Computed values

Within PBEsol, neutral V_{Hf} in HfOS (P2₁3, No. 198) (24-atom cell, from the pure elements) is found to have a formation energy of 12.08 eV.

Sb₄Se₃Te₃ (Cm, No. 8) was studied in PBE+D3(BJ), where its mean layer spacing equals 9.672 Å.

Within RPBE, neutral Si_{Ge} in Si₄GeSn₃ (R3m, No. 160) (32-atom cell, from the pure elements) (remark: doubtful: it includes the strain energy of another functional's geometry) is found to have a formation energy of 0.04 eV.

A sheet of InGaS2 (P63mc) (2 layers) was studied in PBE+D3(BJ), where its theoretical E_g^dir equals 1.511 eV.

HfZrCO (R3m) was studied in MACE-MPA-0 (machine-learned potential), where its volume per atom equals 12.5 A^3/atom.

Within PBEsol+D3(BJ), the (100) surface of Zn5S3SeTe (Imm2) (8.0 Å film) is found to have a CBM depth below vacuum of 3.48 eV.

Within HSE06@PBE, the Li₂GeO₃ (100) surface (Cmc2₁, No. 36) (14.4 Å film) is found to have a CBM depth below vacuum of 2.02 eV.

Within PBE, Ta2WMoS8 (Cm) (remark: doubtful: it includes the strain energy of another functional's geometry) is found to have a mixing energy relative to W₃MoS₈ and Ta₃MoS₈ in the Cm structure of 6.432 meV/atom.

the Mo₂N (112̄0) surface (R3̄m, No. 166) (5.8 Å film) was studied in PBEsol, where its ⟨d_NN⟩ equals 2.001 Å, its separation of the film's two opposite outermost atomic planes equals 4.457 Å and its shortest interatomic contact equals 1.941 Å.

TaSi₃C₄ (P3m1, No. 156) was studied in PBE, where its lattice parameter along the a axis equals 3.151 Å and its c-axis length equals 10.66 Å.

A (001)-oriented slab of CoAl₆ (about 13 Å thick, with Ga for the outermost Al) was studied in optB86b-vdW, where its density of states N(E) averaged over approximately E_F ± 0.2 eV equals 0.448 states/eV per atom.

In₃GaP₄ (P4̄3m, No. 215) was studied in PBE, where its K_0 equals 63 GPa.